First-principles data

| formula | system | method | remark | initial-state Zn 1s binding-energy shift (relative to its element's mean in the defect-free film) [eV] | initial-state Zn 1s binding-energy shift (relative to the same atom without the defect) [eV] |
|---|---|---|---|---|---|
| amorphous InGaZnO4 | Zn atom (bonded to 4 O; 2.23 Å from the defect) at interstitial H (charge -1; as a hydroxyl; nearest metals Zn at 2.2 Å, Ga at 2.2 Å, Ga at 2.6 Å, Zn at 2.8 Å and In at 3.1 Å) | r2SCAN | not checked against measurements; a learned potential made the glass; metals trap two of the electrons, and in HSE06 such forms are almost never as stable as charge +1; includes a lasting rearrangement of the glass; without the cell's charged background, about 0.2 eV higher per unit of positive charge; with the core hole its sign may differ | 0.01 | -0.43 |